Computed values

When a neutral Al vacancy defect in Al2S3 (aluminum sulfide) (R-3c) (40-atom host supercell) is calculated with DFT-PBEsol, the mean outward shift of the defect site's first shell of neighbours is 0.043 Å and the largest shift of a host atom is 0.198 Å.
When a neutral Sr vacancy defect in fluorite-type strontium fluoride (24-atom host supercell) is calculated with DFT-r2SCAN, the mean outward shift of the defect site's first shell of neighbours is 0.158 Å and the largest shift of a host atom is 0.158 Å.
When a neutral Mo vacancy in WMoO2S2 (P-6m2) (24-atom cell) is calculated with PBE+D3(BJ), the mean outward shift of the defect site's first shell of neighbours is 0.151 Å and the largest shift of a host atom is 1.204 Å.
When a neutral Sr vacancy defect in Ag2Sr (Imma) (24-atom host supercell) is calculated with DFT-PBEsol, the mean outward shift of the defect site's first shell of neighbours is -0.027 Å and the largest shift of a host atom is 0.121 Å.
When a neutral O vacancy defect (site 16 of 16) in Mo4SrBa3O16 (P1) (24-atom host supercell) is calculated with DFT-PBEsol, the mean outward shift of the defect site's first shell of neighbours is 0.074 Å and the largest shift of a host atom is 0.199 Å.
When a neutral Cl vacancy defect in α-cesium chloride (32-atom host supercell) is calculated with DFT-PBEsol, the mean outward shift of the defect site's first shell of neighbours is 0.021 Å and the largest shift of a host atom is 0.021 Å.
We ran DFT-PBEsol on a neutral O vacancy in BaTi2As2O (P4/mmm) (24-atom cell) and found that its mean outward shift of the defect site's first shell of neighbours is 0.031 Å and its largest shift of a host atom is 0.065 Å.
We ran DFT-PBE on a neutral Ge vacancy defect in Sn2GeSi (R3m) (28-atom host supercell) and found that its mean outward shift of the defect site's first shell of neighbours is -0.507 Å and its largest shift of a host atom is 2.156 Å.
We ran DFT (LDA) on a neutral Al vacancy defect in Al3GaN4 (P-43m) (32-atom host supercell) and found that its mean outward shift of the defect site's first shell of neighbours is 0.208 Å and its largest shift of a host atom is 0.208 Å.
We ran DFT-PBE on neutral P on the In site in In4P3N (P-43m) (32-atom host supercell) and found that its mean outward shift of the defect site's first shell of neighbours is -0.045 Å and its largest shift of a host atom is 0.334 Å.
We ran DFT-PBE on a neutral N vacancy defect (next to 4 Ga) in AlGa2N3 (I-4m2) (30-atom host supercell) and found that its mean outward shift of the defect site's first shell of neighbours is -0.074 Å and its largest shift of a host atom is 0.132 Å.
When a neutral Sc vacancy defect in O3-ScNaO2 (R-3m) (28-atom host supercell) is calculated with DFT-PBE, the mean outward shift of the defect site's first shell of neighbours is 0.222 Å and the largest shift of a host atom is 0.226 Å.
We ran DFT-PBEsol on neutral Ge on the Sn site in SnCdLi2Ge2 (R3m) (24-atom host supercell) and found that its mean outward shift of the defect site's first shell of neighbours is -0.105 Å and its largest shift of a host atom is 0.119 Å.
We ran DFT-PBE on neutral C on the Si site in TiSiC2 (R3m) (28-atom host supercell) and found that its mean outward shift of the defect site's first shell of neighbours is -0.254 Å and its largest shift of a host atom is 0.254 Å.
We ran DFT-r2SCAN on a neutral Rb vacancy in cubic perovskite RbMgF3 (Pm-3m) (40-atom cell) and found that its mean outward shift of the defect site's first shell of neighbours is 0.040 Å and its largest shift of a host atom is 0.050 Å.
We ran DFT-PBEsol on a neutral Ca vacancy defect in Pd3Ca2Ge (R-3m) (24-atom host supercell) and found that its mean outward shift of the defect site's first shell of neighbours is -0.054 Å and its largest shift of a host atom is 0.628 Å.
When a neutral O vacancy (3-fold site) in Al2InGaO6 (R3) (40-atom cell) is calculated with DFT-r2SCAN, the mean outward shift of the defect site's first shell of neighbours is -0.051 Å and the largest shift of a host atom is 0.390 Å.
When a neutral Ge vacancy defect in PdIrGe (P4/nmm) (24-atom host supercell) is calculated with DFT-r2SCAN (remark: doubtful: the cell's symmetry or starting geometry may have kept it from a lower structure), the mean outward shift of the defect site's first shell of neighbours is -0.143 Å and the largest shift of a host atom is 0.202 Å.
When a neutral O vacancy defect (site 1 of 4) in CuCdMg4O6 (P2/m) (24-atom host supercell) is calculated with DFT (LDA), the mean outward shift of the defect site's first shell of neighbours is 0.025 Å and the largest shift of a host atom is 0.160 Å.
When neutral In on the Sc site in InSc2N3 (P-3m1) (24-atom host supercell) is calculated with DFT-PBE, the mean outward shift of the defect site's first shell of neighbours is 0.052 Å and the largest shift of a host atom is 0.069 Å.
We ran DFT-PBE on a neutral Ga vacancy defect in AlGa2PAs2 (I-4m2) ((001) biaxial strain ε = +2% (indexed on the ordered crystal's axes), 30 atoms per cell) and found that its mean outward shift of the defect site's first shell of neighbours is -0.092 Å and its largest shift of a host atom is 0.163 Å.
When neutral Pt on the Al site in D0c AlPt3 (32-atom host supercell) is calculated with DFT-r2SCAN, the mean outward shift of the defect site's first shell of neighbours is 0.029 Å and the largest shift of a host atom is 0.192 Å.
When neutral Sn on the Ge site (next to 4 Si) in SnGe5Si2 (P3m1) (32-atom host supercell) is calculated with DFT-r2SCAN, the mean outward shift of the defect site's first shell of neighbours is 0.113 Å and the largest shift of a host atom is 0.136 Å.
We ran DFT-PBEsol on a neutral Cl vacancy defect in Sr3AsCl3 (Pm-3m) (28-atom host supercell) and found that its mean outward shift of the defect site's first shell of neighbours is 0.032 Å and its largest shift of a host atom is 0.032 Å.
We ran DFT-PBEsol on a neutral Pt vacancy defect (site 1 of 4) in Pt4SiGe3 (Pm) (32-atom host supercell) and found that its mean outward shift of the defect site's first shell of neighbours is -0.084 Å and its largest shift of a host atom is 0.189 Å.
When neutral Ge on the Sn site (site 2 of 2) in Sn2MgGeO4 (Pm) (32-atom host supercell) is calculated with rVV10, the mean outward shift of the defect site's first shell of neighbours is -0.046 Å and the largest shift of a host atom is 0.132 Å.
We ran PBE+D3(BJ) on a neutral Sb vacancy in SbSeBr (Pnma) (24-atom cell) and found that its mean outward shift of the defect site's first shell of neighbours is -0.323 Å and its largest shift of a host atom is 1.941 Å.
When neutral Al on the As site (site 6 of 8) in AlGa3As4 (Pm) (32-atom host supercell) is calculated with DFT-PBEsol, the mean outward shift of the defect site's first shell of neighbours is 0.070 Å and the largest shift of a host atom is 0.127 Å.
When a neutral Cu-on-Al antisite in RuCuAl4 (P4/mmm) (24-atom cell) is calculated with DFT-PBE, the mean outward shift of the defect site's first shell of neighbours is -0.084 Å and the largest shift of a host atom is 0.254 Å.
When neutral Hf on the Zr site in HfZrO4 (HZO) (Pmmn) (48-atom host supercell) is calculated with DFT-PBE, the mean outward shift of the defect site's first shell of neighbours is -0.006 Å and the largest shift of a host atom is 0.011 Å.
When a neutral Te-on-Sc antisite in Sc2Ge2Te5 (P-3m1) (36-atom cell) is calculated with rev-vdW-DF2, the mean outward shift of the defect site's first shell of neighbours is 0.189 Å and the largest shift of a host atom is 0.387 Å.
When neutral Te on the Sb site (site 1 of 3) in BiSb3Te6 (P1) (30-atom host supercell) is calculated with r²SCAN+D3(BJ), the mean outward shift of the defect site's first shell of neighbours is 0.060 Å and the largest shift of a host atom is 0.322 Å.